Simulation summary

At the RPBE on rescaled rev-vdW-DF2 geometries level, I in place of one Ru atom 3.9 Å below the stepped Ru(10-15) surface (remark: the same calculation in rev-vdW-DF2 missed its lab check on pure metals) shows a substitution energy of I for Ru (I referenced to gas-phase HI minus ½ H2, Ru to solid Ru) of 4.10 eV. According to RPBE on r2SCAN geometries, iridium in place of an tantalum atom in amorphous Ta75Si25 (site average) (remark: not checked against measurements; a learned potential made the glass) has an energy of substitution with Ir and Ta chemical potentials taken from the bulk elements of -1.10 eV. According to rev-vdW-DF2, substitutional Ge at the Co site 0.7 Å below the Si-terminated CoSi2(111) surface (Ge displaced from the lattice site after relaxation) (remark: this method missed its lab check on pure metals; the thin clean slab is slightly more stable with its upper planes slid) has an E_sub (Ge from Ge(s), Co to FM Co(s)) of 1.12 eV and a ΔE_seg (this site minus the equivalent site at 3.8 Å depth) of -1.25 eV. At the RPBE on rescaled rev-vdW-DF2 geometries level, one Ga atom filling a single Ru vacancy 4.2 Å beneath the Al/Ru-terminated (110) facet of RuAl (remark: the same calculation in rev-vdW-DF2 missed its lab check on pure metals) shows a reaction energy of Ga-for-Ru substitution by GaH3 gas, with 3/2 H2(g) and solid Ru as by-products of -0.56 eV. At the r2SCAN+rVV10 on rescaled rev-vdW-DF2 geometries level, substitutional F at a site 4.3 Å below the Rh(111) surface (remark: the same calculation in rev-vdW-DF2 missed its lab check on pure metals; the slab may have a lower magnetic state) shows a substitution energy of F for Rh (F referenced to gas-phase HF minus ½ H2, Rh to solid Rh) of 3.78 eV. According to BEEF-vdW on rescaled rev-vdW-DF2 geometries, one Pd atom filling a single Si vacancy 0.3 Å beneath the Ni/Si-terminated (111) facet of NiSi (Pd relaxes to an off-site position, axes chosen so that b < a < c) (remark: the same calculation in rev-vdW-DF2 missed its lab check on pure metals) has a formation energy of substitutional Pd on the Si site (referenced to the elemental solids) of 0.39 eV and a ΔE_seg (this site minus the equivalent site at 4.9 Å depth) of -0.80 eV. According to BEEF-vdW on rescaled rev-vdW-DF2 geometries, Cu in place of one Si atom 4.6 Å below the Si-terminated NiSi2(111) surface (remark: the same calculation in rev-vdW-DF2 missed its lab check on pure metals) has a formation energy of substitutional Cu on the Si site (referenced to the elemental solids) of -0.22 eV. At the r2SCAN+rVV10 on rescaled rev-vdW-DF2 geometries level, a single Br_Al defect in the first atomic layer of RhAl(110) (Al/Rh termination) (Br displaced from the lattice site after relaxation) (remark: the same calculation in rev-vdW-DF2 missed its lab check on pure metals) shows a substitution energy of Br for Al (Br referenced to gas-phase HBr minus ½ H2, Al to solid Al) of 1.07 eV and a ΔE_seg (this site minus the equivalent site at 4.3 Å depth) of -5.68 eV. According to RPBE on rescaled rev-vdW-DF2 geometries, substitutional In on one Si site 4.4 Å below the Si-terminated (112) surface of tetragonal MoSi2 (remark: the same calculation in rev-vdW-DF2 missed its lab check on pure metals) has a reaction energy of In-for-Si substitution by InH3 gas, with 3/2 H2(g) and solid Si as by-products of 0.63 eV. At the BEEF-vdW on rescaled rev-vdW-DF2 geometries level, Nb in place of one Si atom 0.6 Å below the Co/Si-terminated CoSi(100) surface (remark: the same calculation in rev-vdW-DF2 missed its lab check on pure metals; the clean slab may be magnetic) shows a formation energy of substitutional Nb on the Si site (referenced to the elemental solids) of 0.88 eV. At the rev-vdW-DF2 level, substitutional F at a site 2.5 Å below the Cu(110) surface (remark: this method missed its lab check on pure metals) shows a substitution energy of F for Cu (F referenced to gas-phase HF minus ½ H2, Cu to solid Cu) of 1.73 eV and a ΔE_seg (this site minus the equivalent site at 3.7 Å depth) of -0.11 eV. According to rev-vdW-DF2, Ni-terminated δ-Ni2Si(100) with Br substituted for one Ni atom 3.8 Å below the surface (Br relaxes to an off-site position, axes chosen so that b < a < c) (remark: this method missed its lab check on pure metals; the clean slab may be magnetic) has a substitution energy with Br referenced to HBr(g) − ½ H2(g) and Ni to ferromagnetic bulk Ni of 4.37 eV.